First-principles data

Formula	Space group	System	Theory	Pd–Sn nearest-neighbour bond length for charge 0 [Å]
α-SnO	P4/nmm	interstitial Pd (Pd_i)	DD-RSH-CAM	2.49